Computed values

We ran a mean-field microkinetic model on rev-vdW-DF2 (worse than guessing on published processes) on thermal ALD of Ir on Ir(111) from Ir(CH2CHCHCH2)Cp, then CH3OH (doses: 10 Pa for 2 s then 100 Pa for 10 s, with 5 s purges) (remark: this model missed its lab check; the model has no sink for the precursor's carbon, so any that stays limits growth; no growth of Ir, with solid C favoured; that may be false, as this functional puts deposition too far uphill; not yet steady) and found that its net areal density of Ir atoms added per cycle at 100 °C is 0.0056 atoms/nm².

When IrSi thermal ALD (Ir(acac)3 → Si₃H₈) on IrSi(011) (Si-terminated, b < a < c) (doses: 10 Pa for 2 s then 100 Pa for 10 s, with 5 s purges, acac: acetylacetonate) is calculated with a mean-field microkinetic model on r2SCAN+rVV10//rev-vdW-DF2 (worse than guessing on published processes) (remark: this model missed its lab check; growth from the precursor alone may be false; the model has no sink for the precursor's carbon, so any that stays limits growth; no growth of IrSi, with solid SiO2 favoured; that may be false, as this functional puts deposition too far uphill), the net areal density of Ir atoms added per cycle at 200 °C is 0.00 atoms/nm², the net areal density of Si atoms added per cycle at 200 °C is 0.00 atoms/nm², the net areal density of Ir atoms added per cycle at 300 °C is 0.078 atoms/nm² and the net areal density of Si atoms added per cycle at 300 °C is 0.13 atoms/nm².